First-principles data

Within LDA, C13H10N4Te5 in C2, no. 5 (ε_biax = +1.5% in the (010) plane, all other strains zero) is found to have a computed minimum direct band gap of 1.193 eV.